A Zn atom (bonded to 5 O; 3.55 Å from the defect) at an O vacancy holding one H (charge +1; as H on metal; the missing O was bonded to 2 In and 1 Zn; nearest metals In at 2.0 Å, In at 2.1 Å, Zn at 2.2 Å, Zn at 3.1 Å and Ga at 3.2 Å) in a-InGaZnO4 at a low density of 5.24 g/cm³ was studied in HSE06 on r2SCAN geometries (remark: such values missed their lab check; a learned potential made the glass), where its quadrupole coupling C_Q of ⁶⁷Zn equals -29.5 MHz.